Computed values

hexagonal In$_{2}$TeSe in P$\bar{6}$m2, #187, +4.5% biaxial strain in the (0001) plane / rev-vdW-DF2 / V/N 35 Å³ per atom
B2 WMo in Pm-3m / PET-OMat-S (machine-learned potential) / V/N 16 Å³ per atom